Q: What does ωB97M-V/C-PCM//B3LYP-D4 give for H3O⁺-mediated In–O bond hydrolysis in InF2(H2O)–OIn(OH)2(H2O) (In2O3 cluster model) in aqueous solution (3 additional explicit water molecules, 1 M etchant, hydrolysis) (remark: this method missed its lab check; includes the metal's uptake of water; the metal may hold too few waters; forms with a further bridge, which can be much lower, were left out)?
A: The Gibbs energy of the reactant complex relative to the separated reactants (25 °C) is -134.6 kJ/mol, the Gibbs energy of the transition state relative to the separated reactants (In-O breaks, 25 °C) is -81.8 kJ/mol and the Gibbs energy of the product complex relative to the separated reactants (25 °C) is -97.7 kJ/mol.

Q: What does PBE0-D3(BJ)//ωB97X-D3(BJ) give for the gas-phase dissociative electron attachment e⁻ + ScCl2(NEt2) → ScCl2⁻ + NEt2 (remark: not checked against measurements)?
A: The thermochemical threshold energy at 0 K is 2.38 eV.

Task: estimate the HSE06 at r2SCAN's lattice result for a complex of N substituting for As and Te substituting for As (N_As–Te_As) in ZB GaAs (q = +1, point group Cs).
Answer: mean distance from N to 4 Ga neighbours (for the defect's N, 64-site cell, one k-point) 2.068 Å

Task: estimate the PBEsol (partly with r2SCAN force constants) + T-matrix and Boltzmann transport result for Se substituting for O (Se_O) in rutile SnO2 (space group P42/mnm) (neutral, Se relaxed off-center, defect concentration 1 × 10²⁰ cm⁻³, directionally averaged) (remark: the same calculation in r2SCAN missed its lab check).
Answer: lattice thermal conductivity at 300 K (with only the defect's mass change) 34.6 W/(m K) and lattice thermal conductivity at 300 K (with only the defect's force-constant change) 27.4 W/(m K)